crystal, system, theory, mean bond distance of Be to its bonded neighbours [Å]
beryllium-doped tetragonal Hf0.5Zr0.5O2 (space group P42/nmc) with Be on 3.12% of its cation sites and compensating vacancies on 1.56% of its O sites, "epitaxially strained to the (001) plane of the polar phase at -2% biaxial strain, in its own lowest-energy orientation, single Zr16Hf15BeO63 SQS", r2SCAN+rVV10, 1.658